Computed values

Calculations on FeTe2 in Pa-3 with HSE yield a theoretical band gap of 0.00 eV. Experimentally, FeTe2 (marcasite, Pnnm) has a band gap of 0.92 eV (polycrystal, thermal gap, from data above 600 K). Calculations on InAlSe2 in Cm with r2SCAN+rVV10 yield a theoretical band gap of 0.94 eV.